1. Mo(110) surface, no adsorbates or surface termination groups, reaction Br* + H* → HBr (ligand's removal by adsorbed hydrogen; following HBr → Br* + H*), slab model with a 1.12 nm² lateral cell: RPBE//r2SCAN+rVV10 (remark: not checked against measurements; no saddle was found) activation barrier 2.42 eV
2. x = 1.5 composition of a-SiOₓ modeled by Si$_{44}$O$_{66}$, one H2O molecule, min.-energy site, 1 cell, d(center–nearest atom) = 2.78 Å in pristine glass, min. contact d(H···O) = 2.02 Å: r2SCAN+rVV10 (remark: not checked against measurements; the glass is a bond-switching model) solution energy (from the free gas, negative if bound) -0.65 eV, zero-point correction to the solution energy 0.09 eV
3. gas-phase dissociative electron attachment e⁻ + In(C5Me5)Me → In(C5Me5)⁻ + CH3: B2GP-PLYP-D3(BJ)//ωB97X-D3(BJ) (remark: not checked against measurements) thermochemical threshold energy at 0 K 0.44 eV
4. monoclinic ZrO$_2$, Ti-on-Zr substitution, -2 charge state, S = 1, near-C1 symmetry: DD-PBE0 on HSE06 geometries net spin on all the O atoms 0.27 electrons, net spin on all the Ti atoms 1.55 electrons, net spin on all the Zr atoms 0.18 electrons
5. Ru (space group P63/mmc), O trapped at a vacancy, O next to 3 Ru, including the vacancy's formation, O taken from H2O with release of H2: r2SCAN meta-GGA (remark: not checked against measurements) solution energy (without zero-point energy) 3.89 eV, solution energy (with zero-point energy) 3.68 eV
6. monoclinic Ga1 In1 O4 Zn1 (space group P2/m, no. 10), pair made of a W-on-In substitution and a Zn vacancy defect, Ga and Zn ordered in rows, charge +2, spin 1/2, on the In site with 6 O at a mean 2.19 Å, about C1 symmetry, nucleus: Zn with 4 O at 1.97 to 2.00 Å, 2.0 Å from the atom with the most spin: HSE06 hybrid DFT (remark: not fully relaxed; the isotropic part lacks core polarization) principal ⁶⁷Zn hyperfine value (smallest in size) -14.7 MHz, principal ⁶⁷Zn hyperfine value (middle in size) -15.0 MHz, principal ⁶⁷Zn hyperfine value (largest in size) -17.7 MHz
7. hydrogen interstitial (H_i) in a-In-Ga-Zn-O with In:Ga:Zn = 1:4:1, H bound to a pair of Ga atoms at distances of 1.62 and 2.19 Å, q = -1, no O closer to H than the one at 2.44 Å: r2SCAN meta-GGA (remark: a learned potential made the glass; this method's wavenumbers just missed their lab check) highest harmonic wavenumber of H 1656 cm-1, Bader charge of H -0.46 e
8. Mo on W's site beside O on Se's site in free-standing monolayer 2H-WSe2: rev-vdW-DF2 (remark: not checked against measurements) formation energy when neutral (from bcc Mo, O2 gas, bcc W and solid Se) -2.16 eV
9. tetragonal (P42/nmc) Hf0.5Zr0.5O2 with Al on 18.8% of the cation sites and compensating vacancies on 4.69% of the O sites, stress-free, one quasi-random Hf13Zr13Al6O61 cell: r2SCAN+rVV10 (remark: not checked against measurements; the tetragonal cell is distorted, and is tetragonal only on average) shortest edge of the pseudocubic cell 5.004 Å, middle edge of the pseudocubic cell 5.029 Å, longest edge of the pseudocubic cell 5.143 Å
10. m-HfO$_2$ (110) twin boundary: DFT (PBEsol) (remark: not checked against measurements; a lower structure may exist; the cut leaves faces that lie above the crystal's plain ones) work of separation 2.81 J/m²
11. atomic hydrogen incorporated interstitially just below the (100)-oriented Rh surface, most stable subsurface site at depths of 2.15 to 4.3 Å, 1.7 H per nm²: rev-vdW-DF2 (remark: this method missed its lab check on pure metals) absorption energy (H taken from gaseous ½ H2, negative if exothermic) 0.29 eV, energy relative to H on the surface 0.82 eV
12. tBuOH adsorbed on amorphous Al2O3 with 7.2 OH per nm², undissociated, 0.90 molecules/nm²: r2SCAN+rVV10 (remark: one small patch, and a learned potential made the glass; the surface is metastable, as it has a lower form) net Bader charge on the adsorbate 0.01 e, vacuum level shift on adsorption -0.88 eV
13. reaction IrO(EtCp)* → IrO* + (EtCp)* on Ir(211): harmonic transition-state theory on rev-vdW-DF2 (remark: this method missed its lab check on barriers; no saddle, as the path falls straight to the products) log10 of the forward rate constant in s⁻¹ (200 °C) 12.2, log10 of the forward rate constant in s⁻¹ (300 °C) 12.3, log10 of the forward rate constant in s⁻¹ (400 °C) 12.3, log10 of the backward rate constant in s⁻¹ (300 °C, per site at unit coverages) 3.1
14. amorphous In-Ga oxide (In:Ga = 1:1), O atom (bonded to 4 In at 2.11 to 2.47 Å), defect-free, quenched sample 1: r2SCAN meta-GGA (remark: such values missed their lab check; a learned potential made the glass) quadrupole coupling C_Q of ¹⁷O -1.32 MHz, field-gradient asymmetry η 0.85
15. homogeneous gas reaction MoOF$_4$ + CH$_3$OH → Mo(CH$_3$O)(OH)F$_4$ (addition route): transition-state theory with Eckart tunneling on ωB97M-V//ωB97X-D3(BJ) (ωB97X-V for some structures) (remark: not checked against measurements; may be far slower at low pressure) log10 of the reaction probability per collision (100 °C, high-pressure limit) -16.7, log10 of the reaction probability per collision (200 °C, high-pressure limit) -14.4, log10 of the reaction probability per collision (300 °C, high-pressure limit) -12.8, log10 of the reaction probability per collision (400 °C, high-pressure limit) -11.6
16. the reaction SiH3CH3* → SiH2CH3* + H* on Si-terminated PtSi(011) (axes b < a < c): optB88-vdW//rev-vdW-DF2 (remark: the same calculation in rev-vdW-DF2 missed its lab check) activation barrier from the adsorbed reactant 0.45 eV, energy of the transition state relative to the gas-phase reactant 0.06 eV
17. Al1 N1, interstitial O, lowest-energy structure taken separately for each charge: DD-r2SCAN (remark: the same atoms are lower as another defect; not checked against measurements) relaxation volume (charge +1, Fermi level at the valence band top) 10.5 Å³, relaxation volume (charge +1, Fermi level at the conduction band bottom) 17.5 Å³, slope of the formation energy with tensile biaxial strain in the (001) plane (charge +1, Fermi level at the valence band top) -137 meV/%, slope of the formation energy with tensile strain under uniaxial stress along [100] (charge +1, Fermi level at the valence band top, minimum over orientations) -73 meV/%, slope of the formation energy with tensile strain under uniaxial stress along [100] (charge +1, Fermi level at the valence band top, maximum over orientations) 1 meV/%
18. Ge:B (Fd-3m, [B] = 6.8×10²⁰ cm⁻³, 1.56% of Ge sites), periodic neutral impurities, r2SCAN lattice of the undoped host, spin-orbit coupling neglected, conduction band minimum taken at the L point: LAK on r2SCAN geometries (remark: not checked against measurements) energy of the conduction valley at Γ relative to the band edge (undoped host) 0.032 eV, change on doping in the energy of the conduction valley at Γ relative to the band edge -0.013 eV, energy of the conduction valley at 0.81 of the way from Γ to X relative to the band edge (undoped host) 0.301 eV, change on doping in the energy of the conduction valley at 0.81 of the way from Γ to X relative to the band edge 0.016 eV
19. the reaction W(C6H6)2(g) + 2 SiHCl3(g) + 2 H2(g) → WSi2(s) + 2 C6H6(g) + 6 HCl(g): optB88-vdW//rev-vdW-DF2 (remark: this method missed its lab check, putting depositions too far uphill) electronic reaction energy 1.43 eV, reaction free energy with each gas at 1 bar (200 °C) -0.60 eV, reaction free energy with each gas at 1 bar (300 °C) -1.02 eV, reaction free energy with each gas at 1 bar (400 °C) -1.44 eV
20. amorphous SiO$_2$ surface at a coverage of 4.1 OH per nm², Ta atom (in a molecule with no bond to the surface; bonded to 5 N) of intact adsorbed Ta(NMe2)5, adsorption density 0.69 nm⁻²: PBEsol ΔSCF on r2SCAN+rVV10 geometries (remark: its lab check passed, but had no case like this; one small patch, and a learned potential made the glass; the surface is metastable, as it has a lower form; its calibration, in a metal, may not carry over; at best metastable, as a reacted form is lower; less sure for a transition metal in a compound) core-level Ta 4f7/2 binding energy (from the vacuum level of the adsorbate-free surface, calibrated to one measured line) 28.94 eV
21. amorphous In-Ga-Zn-O (In:Ga:Zn = 1:3:6), Ga atom (neighbours O at 1.80, 1.83, 1.86 and 1.93 Å; nearest metal Zn at 3.02 Å; 3.93 Å from the defect) at an O vacancy (charge +1; the missing O was bonded to 1 Ga and 3 Zn; nearest metals Zn at 1.7 Å, Zn at 1.7 Å, Zn at 2.5 Å, Ga at 2.8 Å and Zn at 3.1 Å): HSE06 on r2SCAN geometries (remark: not checked against measurements; a learned potential made the glass; this method's Ga and In couplings were 30 to 70% too small in two measured radicals; the isotropic part lacks core polarization; this form is never the stable one in HSE06) isotropic ⁶⁹Ga hyperfine coupling 41.8 MHz, principal ⁶⁹Ga hyperfine value (smallest in size) 40.3 MHz, principal ⁶⁹Ga hyperfine value (middle in size) 40.6 MHz, principal ⁶⁹Ga hyperfine value (largest in size) 44.4 MHz
22. gas-phase dissociative ionization e⁻ + SiF4(NMe3) → SiF4⁺ + NMe3 + 2 e⁻: ωB97M-V//ωB97X-D3(BJ) (remark: not checked against measurements) thermochemical threshold energy at 0 K 15.65 eV
23. the gas-phase dissociative ionization e⁻ + Ga(vinyl)3 → Ga(vinyl)2⁺ + C2H3 + 2 e⁻: B2GP-PLYP-D3(BJ)//ωB97X-D3(BJ) (remark: not checked against measurements) thermochemical threshold energy at 0 K 9.64 eV
24. clean NiAl(110), N atom (bonded to 2 C and Hf; one of 2 alike) of intact adsorbed Hf(NMe2)4, adsorption density 1.08 nm⁻²: r2SCAN on r2SCAN+rVV10 geometries (remark: the hole is probably overscreened in this small cell) Bader charge of N (with the core hole, counting its charge) -1.19 e, adsorbate's gain of Bader electrons with the core hole (which overstates the charge transfer) 0.58